Computed values

r2SCAN run on Ta6S in No. 2 finished: root-mean-square displacement of tantalum atoms along a at 298 K = 0.064 angstrom, rms displacement of Ta along the b axis at 298 K = 0.062 angstrom, square root of the c-axis mean-square displacement (MSD) of Ta at 298 K = 0.060 angstrom, root-mean-square displacement of sulfur atoms along a at 298 K = 0.082 angstrom, rms displacement of S along the b axis at 298 K = 0.062 angstrom, square root of the c-axis mean-square displacement (MSD) of S at 298 K = 0.062 angstrom
r2SCAN run on Cr3AlB4 in No. 47 finished: root-mean-square displacement of boron atoms along a at 298 K = 0.063 angstrom, rms displacement of B along the b axis at 298 K = 0.055 angstrom, square root of the c-axis mean-square displacement (MSD) of B at 298 K = 0.058 angstrom
r2SCAN run on LiNdGeO4 in No. 60 finished: root-mean-square displacement of lithium atoms along a at 298 K = 0.096 angstrom, rms displacement of Li along the b axis at 298 K = 0.132 angstrom, square root of the c-axis mean-square displacement (MSD) of Li at 298 K = 0.096 angstrom, root-mean-square displacement of neodymium atoms along a at 298 K = 0.069 angstrom, rms displacement of Nd along the b axis at 298 K = 0.062 angstrom, square root of the c-axis mean-square displacement (MSD) of Nd at 298 K = 0.063 angstrom
r2SCAN run on AgZn2GaO4 in No. 121 finished: square root of the c-axis mean-square displacement (MSD) of Ag at 298 K = 0.158 angstrom, root-mean-square displacement of silver perpendicular to the c axis at 298 K = 0.129 angstrom, square root of the c-axis mean-square displacement (MSD) of Zn at 298 K = 0.103 angstrom, root-mean-square displacement of zinc perpendicular to the c axis at 298 K = 0.091 angstrom, square root of the c-axis mean-square displacement (MSD) of Ga at 298 K = 0.082 angstrom, root-mean-square displacement of gallium perpendicular to the c axis at 298 K = 0.084 angstrom
r2SCAN+U run on BaMnB2O5 in P21/c finished: root-mean-square displacement of barium atoms along a at 298 K = 0.090 angstrom, rms displacement of Ba along the b axis at 298 K = 0.086 angstrom, square root of the c-axis mean-square displacement (MSD) of Ba at 298 K = 0.090 angstrom, root-mean-square displacement of manganese atoms along a at 298 K = 0.084 angstrom, rms displacement of Mn along the b axis at 298 K = 0.085 angstrom, square root of the c-axis mean-square displacement (MSD) of Mn at 298 K = 0.092 angstrom
r2SCAN+U run on Ba4Mn3TiO12 in No. 166 finished: square root of the c-axis mean-square displacement (MSD) of Ba at 298 K = 0.083 angstrom, root-mean-square displacement of barium perpendicular to the c axis at 298 K = 0.072 angstrom, square root of the c-axis mean-square displacement (MSD) of Mn at 298 K = 0.054 angstrom, root-mean-square displacement of manganese perpendicular to the c axis at 298 K = 0.057 angstrom, square root of the c-axis mean-square displacement (MSD) of Ti at 298 K = 0.066 angstrom, root-mean-square displacement of titanium perpendicular to the c axis at 298 K = 0.065 angstrom
r2SCAN run on Sr2Ni2ZrS5 in No. 12 finished: root-mean-square displacement of strontium atoms along a at 298 K = 0.101 angstrom, rms displacement of Sr along the b axis at 298 K = 0.085 angstrom, square root of the c-axis mean-square displacement (MSD) of Sr at 298 K = 0.126 angstrom, root-mean-square displacement of nickel atoms along a at 298 K = 0.100 angstrom, rms displacement of Ni along the b axis at 298 K = 0.099 angstrom, square root of the c-axis mean-square displacement (MSD) of Ni at 298 K = 0.091 angstrom
r2SCAN+rVV10 run on VSbSe3 in No. 62 finished: root-mean-square displacement of selenium atoms along a at 298 K = 0.118 angstrom, rms displacement of Se along the b axis at 298 K = 0.091 angstrom, square root of the c-axis mean-square displacement (MSD) of Se at 298 K = 0.104 angstrom
r2SCAN run on shandite Co3In2S2 finished: square root of the c-axis mean-square displacement (MSD) of Co at 298 K = 0.086 angstrom, root-mean-square displacement of cobalt perpendicular to the c axis at 298 K = 0.071 angstrom, square root of the c-axis mean-square displacement (MSD) of In at 298 K = 0.127 angstrom, root-mean-square displacement of indium perpendicular to the c axis at 298 K = 0.092 angstrom, square root of the c-axis mean-square displacement (MSD) of S at 298 K = 0.071 angstrom, root-mean-square displacement of sulfur perpendicular to the c axis at 298 K = 0.081 angstrom
r2SCAN+U run on calcium manganese germanium garnet in No. 88 finished: square root of the c-axis mean-square displacement (MSD) of O at 298 K = 0.081 angstrom, root-mean-square displacement of oxygen perpendicular to the c axis at 298 K = 0.083 angstrom
r2SCAN+rVV10 run on tolbachite (cupric chloride) finished: root-mean-square displacement of copper atoms along a at 298 K = 0.158 angstrom, rms displacement of Cu along the b axis at 298 K = 0.103 angstrom, square root of the c-axis mean-square displacement (MSD) of Cu at 298 K = 0.172 angstrom, root-mean-square displacement of chlorine atoms along a at 298 K = 0.157 angstrom, rms displacement of Cl along the b axis at 298 K = 0.113 angstrom, square root of the c-axis mean-square displacement (MSD) of Cl at 298 K = 0.158 angstrom
r2SCAN+rVV10 run on Ba2Zn2Bi2O in No. 194 finished: square root of the c-axis mean-square displacement (MSD) of Ba at 298 K = 0.109 angstrom, root-mean-square displacement of barium perpendicular to the c axis at 298 K = 0.105 angstrom, square root of the c-axis mean-square displacement (MSD) of Zn at 298 K = 0.099 angstrom, root-mean-square displacement of zinc perpendicular to the c axis at 298 K = 0.110 angstrom, square root of the c-axis mean-square displacement (MSD) of Bi at 298 K = 0.102 angstrom, root-mean-square displacement of bismuth perpendicular to the c axis at 298 K = 0.096 angstrom
r2SCAN run on MgGa4O7 in No. 15 finished: root-mean-square displacement of oxygen atoms along a at 298 K = 0.096 angstrom, rms displacement of O along the b axis at 298 K = 0.087 angstrom, square root of the c-axis mean-square displacement (MSD) of O at 298 K = 0.088 angstrom
r2SCAN+rVV10 run on SrCuInTe3 in P21/m finished: root-mean-square displacement of strontium atoms along a at 298 K = 0.125 angstrom, rms displacement of Sr along the b axis at 298 K = 0.107 angstrom, square root of the c-axis mean-square displacement (MSD) of Sr at 298 K = 0.121 angstrom, root-mean-square displacement of copper atoms along a at 298 K = 0.158 angstrom, rms displacement of Cu along the b axis at 298 K = 0.122 angstrom, square root of the c-axis mean-square displacement (MSD) of Cu at 298 K = 0.130 angstrom
r2SCAN run on K2Li14Zr3O14 in No. 71 finished: root-mean-square displacement of zirconium atoms along a at 298 K = 0.061 angstrom, rms displacement of Zr along the b axis at 298 K = 0.067 angstrom, square root of the c-axis mean-square displacement (MSD) of Zr at 298 K = 0.061 angstrom, root-mean-square displacement of oxygen atoms along a at 298 K = 0.077 angstrom, rms displacement of O along the b axis at 298 K = 0.087 angstrom, square root of the c-axis mean-square displacement (MSD) of O at 298 K = 0.084 angstrom
r2SCAN run on BaSc2F8 in No. 12 finished: root-mean-square displacement of fluorine atoms along a at 298 K = 0.100 angstrom, rms displacement of F along the b axis at 298 K = 0.093 angstrom, square root of the c-axis mean-square displacement (MSD) of F at 298 K = 0.097 angstrom
r2SCAN run on AlSiO3(OH) in P21/c finished: root-mean-square displacement of aluminum atoms along a at 298 K = 0.055 angstrom, rms displacement of Al along the b axis at 298 K = 0.060 angstrom, square root of the c-axis mean-square displacement (MSD) of Al at 298 K = 0.051 angstrom, root-mean-square displacement of hydrogen atoms along a at 298 K = 0.126 angstrom, rms displacement of H along the b axis at 298 K = 0.119 angstrom, square root of the c-axis mean-square displacement (MSD) of H at 298 K = 0.108 angstrom
r2SCAN run on Zr9V4S in No. 63 finished: root-mean-square displacement of zirconium atoms along a at 298 K = 0.092 angstrom, rms displacement of Zr along the b axis at 298 K = 0.098 angstrom, square root of the c-axis mean-square displacement (MSD) of Zr at 298 K = 0.100 angstrom, root-mean-square displacement of vanadium atoms along a at 298 K = 0.093 angstrom, rms displacement of V along the b axis at 298 K = 0.093 angstrom, square root of the c-axis mean-square displacement (MSD) of V at 298 K = 0.091 angstrom
r2SCAN run on K3GeO3(NH2) in P-1 finished: root-mean-square displacement of potassium atoms along a at 298 K = 0.138 angstrom, rms displacement of K along the b axis at 298 K = 0.136 angstrom, square root of the c-axis mean-square displacement (MSD) of K at 298 K = 0.126 angstrom, root-mean-square displacement of germanium atoms along a at 298 K = 0.097 angstrom, rms displacement of Ge along the b axis at 298 K = 0.101 angstrom, square root of the c-axis mean-square displacement (MSD) of Ge at 298 K = 0.098 angstrom
r2SCAN run on La2ReO5 in No. 87 finished: square root of the c-axis mean-square displacement (MSD) of La at 298 K = 0.072 angstrom, root-mean-square displacement of lanthanum perpendicular to the c axis at 298 K = 0.071 angstrom, square root of the c-axis mean-square displacement (MSD) of Re at 298 K = 0.054 angstrom, root-mean-square displacement of rhenium perpendicular to the c axis at 298 K = 0.061 angstrom, square root of the c-axis mean-square displacement (MSD) of O at 298 K = 0.091 angstrom, root-mean-square displacement of oxygen perpendicular to the c axis at 298 K = 0.080 angstrom
r2SCAN run on Na5ErMo4O16 in No. 88 finished: square root of the c-axis mean-square displacement (MSD) of Na at 298 K = 0.115 angstrom, root-mean-square displacement of sodium perpendicular to the c axis at 298 K = 0.127 angstrom, square root of the c-axis mean-square displacement (MSD) of Er at 298 K = 0.081 angstrom, root-mean-square displacement of erbium perpendicular to the c axis at 298 K = 0.078 angstrom, square root of the c-axis mean-square displacement (MSD) of Mo at 298 K = 0.090 angstrom, root-mean-square displacement of molybdenum perpendicular to the c axis at 298 K = 0.084 angstrom
r2SCAN run on Li2WO3(TeO3) in No. 14 finished: root-mean-square displacement of lithium atoms along a at 298 K = 0.121 angstrom, rms displacement of Li along the b axis at 298 K = 0.128 angstrom, square root of the c-axis mean-square displacement (MSD) of Li at 298 K = 0.123 angstrom, root-mean-square displacement of tungsten atoms along a at 298 K = 0.071 angstrom, rms displacement of W along the b axis at 298 K = 0.079 angstrom, square root of the c-axis mean-square displacement (MSD) of W at 298 K = 0.079 angstrom
r2SCAN+rVV10 run on WO2F2 in Cmcm finished: root-mean-square displacement of fluorine atoms along a at 298 K = 0.117 angstrom, rms displacement of F along the b axis at 298 K = 0.117 angstrom, square root of the c-axis mean-square displacement (MSD) of F at 298 K = 0.094 angstrom
r2SCAN run on Sr3W2O9 in No. 15 finished: root-mean-square displacement of oxygen atoms along a at 298 K = 0.103 angstrom, rms displacement of O along the b axis at 298 K = 0.099 angstrom, square root of the c-axis mean-square displacement (MSD) of O at 298 K = 0.099 angstrom
r2SCAN run on BaMnSi2S6 in C2/c finished: root-mean-square displacement of silicon atoms along a at 298 K = 0.085 angstrom, rms displacement of Si along the b axis at 298 K = 0.097 angstrom, square root of the c-axis mean-square displacement (MSD) of Si at 298 K = 0.089 angstrom, root-mean-square displacement of sulfur atoms along a at 298 K = 0.107 angstrom, rms displacement of S along the b axis at 298 K = 0.109 angstrom, square root of the c-axis mean-square displacement (MSD) of S at 298 K = 0.105 angstrom
r2SCAN run on Ba7Al(BO3)6 in No. 148 finished: square root of the c-axis mean-square displacement (MSD) of Ba at 298 K = 0.104 angstrom, root-mean-square displacement of barium perpendicular to the c axis at 298 K = 0.102 angstrom, square root of the c-axis mean-square displacement (MSD) of Al at 298 K = 0.077 angstrom, root-mean-square displacement of aluminum perpendicular to the c axis at 298 K = 0.084 angstrom, square root of the c-axis mean-square displacement (MSD) of B at 298 K = 0.087 angstrom, root-mean-square displacement of boron perpendicular to the c axis at 298 K = 0.092 angstrom
r2SCAN run on Ta2Pt3S8 in Pbam finished: root-mean-square displacement of sulfur atoms along a at 298 K = 0.092 angstrom, rms displacement of S along the b axis at 298 K = 0.090 angstrom, square root of the c-axis mean-square displacement (MSD) of S at 298 K = 0.086 angstrom
r2SCAN run on BaNd2O4 in Pnma finished: root-mean-square displacement of oxygen atoms along a at 298 K = 0.099 angstrom, rms displacement of O along the b axis at 298 K = 0.083 angstrom, square root of the c-axis mean-square displacement (MSD) of O at 298 K = 0.093 angstrom
r2SCAN+U run on BaMn(SO4)2 in No. 148 finished: square root of the c-axis mean-square displacement (MSD) of O at 298 K = 0.117 angstrom, root-mean-square displacement of oxygen perpendicular to the c axis at 298 K = 0.105 angstrom
r2SCAN+U run on Fe4O3F5 in Cmcm finished: root-mean-square displacement of iron atoms along a at 298 K = 0.077 angstrom, rms displacement of Fe along the b axis at 298 K = 0.071 angstrom, square root of the c-axis mean-square displacement (MSD) of Fe at 298 K = 0.070 angstrom, root-mean-square displacement of oxygen atoms along a at 298 K = 0.103 angstrom, rms displacement of O along the b axis at 298 K = 0.068 angstrom, square root of the c-axis mean-square displacement (MSD) of O at 298 K = 0.074 angstrom
r2SCAN run on Lu2GeO5 in No. 15 finished: root-mean-square displacement of oxygen atoms along a at 298 K = 0.093 angstrom, rms displacement of O along the b axis at 298 K = 0.092 angstrom, square root of the c-axis mean-square displacement (MSD) of O at 298 K = 0.098 angstrom
r2SCAN+rVV10 run on PtGeS4 in No. 12 finished: root-mean-square displacement of platinum atoms along a at 298 K = 0.080 angstrom, rms displacement of Pt along the b axis at 298 K = 0.056 angstrom, square root of the c-axis mean-square displacement (MSD) of Pt at 298 K = 0.058 angstrom, root-mean-square displacement of germanium atoms along a at 298 K = 0.103 angstrom, rms displacement of Ge along the b axis at 298 K = 0.071 angstrom, square root of the c-axis mean-square displacement (MSD) of Ge at 298 K = 0.069 angstrom